Calculated properties

La6CO5 (C2/m) by r²SCAN => reflection dip wavelength λ_dip 430 nm, reflectance at the dip 10 %
La3P2S (P-3m1) by r2SCAN+rVV10 => average Bader volume per La atom 22.4 Å^3, average Bader volume per P atom 32.0 Å^3, average Bader volume per S atom 29.9 Å^3
Rb2MnV2O7 (P42/mnm) by r2SCAN+U shifted to the HSE06 gap => static refractive index n(0) 1.81, ion-clamped dielectric constant 3.26, refractive index at 589 nm 1.85, double refraction at long wavelengths 0.005, birefringence at a wavelength of 589 nm 0.021, ν_d 22
K3PtH5 (P4/mbm) by r²SCAN => m_e* 1.20 m0